amorphous indium gallium oxide (3:1 In:Ga) with one O replaced by F, O site originally coordinated by two Ga at 1.93 and 1.93 Å and one In at 2.13 Å by HSE06 hybrid DFT (remark: a learned potential made the glass; not checked against measurements; one site in one model; in a larger cell the conduction band may take its electrons) => (+1/-1) charge transition level below the CBM -1.93 eV
1T-HfS2 in P-3m1, no. 164, Mg at an interstitial site by r2SCAN+rVV10 => shortest Mg–S bond length, q = +2 2.56 Å
monoclinic P21/c HfO2 co-doped with Al (6.25%) and Ta (6.25%) on the cation sublattice, Hf28Al2Ta2O64 SQS supercell, one configuration, matched to the polar phase's (001) plane at 0% biaxial strain, own lowest-energy orientation by GGA-PBEsol (remark: not checked against measurements) => shortest axis of the pseudocubic unit cell 4.981 Å, bpc (apc ≤ bpc ≤ cpc) 5.230 Å, length of the longest pseudocubic cell edge 5.232 Å
Cd + Te system (two neutral atoms in free space), interaction energy as a fraction of the bare internuclear repulsion, lowest state identified by scalar-relativistic r2SCAN (remark: not checked against measurements) => screening function of the repulsive pair potential at 0.8 Å 0.0157, screening function of the repulsive pair potential at 0.9 Å 0.0113, screening function of the repulsive pair potential at 1 Å 0.00798, screening function of the repulsive pair potential at 1.1 Å 0.00556, screening function of the repulsive pair potential at 1.2 Å 0.00387, screening function of the repulsive pair potential at 1.3 Å 0.00269
gas-phase dissociation BH(NEtMe) → BH + NEtMe by r2SCAN-D4//ωB97X-D3(BJ) (remark: not checked against measurements) => ΔE_diss(0 K) 4.91 eV
Si(001) with an overlayer of HfO2, model's 3 Hf atoms bonded to eight O in the amorphous HfO2 in a stack by PBEsol on HSE06 geometries (remark: atoms' shifts narrowly missed their lab check; one small model of the interface; the frozen core made Hf's shifts 21% too large in test molecules) => average Hf 4f binding-energy shift in the initial-state approximation, referenced to the mean of the hafnium atoms inside the amorphous HfO2 0.09 eV, minimum Hf 4f binding-energy shift in the initial-state approximation, referenced to the mean line inside the amorphous HfO2 layer 0.00 eV, max initial-state ΔEB(Hf 4f) relative to the average EB inside the amorphous HfO2 0.21 eV
cubic Cu in Fm-3m, no. 225, Cu-site Ge at the (111) ISF by r2SCAN meta-GGA (remark: this method missed its lab check) => change in fault energy per 1% of sites, estimated for a dilute random solid solution -8.3 mJ/m²
aqueous cleavage of the Si-H bond of SiH(SiH3)2-H (a cluster model of silicon) by water (helped by F⁻), 3 additional explicit water molecules, 1 M etchant, associative mechanism by LC-ωPBE-D3(BJ)/SMD//B3LYP-D4 (remark: this method missed its lab check) => free energy of activation ΔG_act (25 °C, max. rise from reactants or any prior minimum) 114.7 kJ mol⁻¹, log10(k_Eyring/s⁻¹) per bond at 25 °C with 1 mol/L etchant -7.3
amorphous phase of InGaZnO4 (270 K/ps quench), In atom (neighbours O at 2.10, 2.13, 2.15 and 2.17 Å; nearest metal Zn at 3.15 Å; 1.93 Å from the defect) with the most spin in its sphere at an O vacancy (charge +1; the missing O was bonded to 2 In, 1 Ga and 1 Zn; nearest metals In at 1.9 Å, Zn at 2.3 Å, In at 2.8 Å, Ga at 3.3 Å and Ga at 3.4 Å) by HSE06 on r2SCAN geometries (remark: a learned potential made the glass; it may ionize in a larger cell; this form is never the stable one in HSE06) => s-projected atomic spin population (PAW sphere) 0.170 electrons, p component of the local spin magnetization in the PAW sphere 0.077 electrons, on-site d spin population (PAW sphere) 0.007 electrons
Co(CO)4(g) + 2/3 Si3H8(g) → CoSi2(s) + 4 CO(g) + 8/3 H2(g) by optB88-vdW//rev-vdW-DF2 (remark: this method missed its lab check, putting depositions too far uphill) => electronic energy of reaction 0.71 eV, thermodynamic driving force as ΔG of reaction at 200 °C, each gas at 1 bar -2.32 eV, thermodynamic driving force as ΔG of reaction at 300 °C, each gas at 1 bar -2.88 eV, thermodynamic driving force as ΔG of reaction at 400 °C, each gas at 1 bar -3.45 eV
bare Mo(110), MoCl5 adsorbed on a full inhibitor layer of 3-hexyne (bound by hexyne → C6H9* + ½ H2; 3.3 per nm²), less one molecule per cell,, 1.54 nm² cell by r2SCAN+rVV10 => shortest distance from the molecule's Cl to the surface's Mo 2.41 Å, shortest Mo(molecule)–Mo(surface) distance 2.60 Å, height of the precursor Mo atom above the topmost heavy atom of the undisturbed layer -1.6 Å, q_Bader of the adsorbed molecule -1.86 e
AlH(CH3)Br adsorbate on Al3Ti(110), Al-terminated by optB88-vdW//rev-vdW-DF2 (remark: the same calculation in rev-vdW-DF2 missed its lab check on binding energies) => G_ads (harmonic), 10 Pa, 200 °C -0.47 eV, G_ads (harmonic), 10 Pa, 300 °C -0.20 eV, G_ads (harmonic), 10 Pa, 400 °C 0.07 eV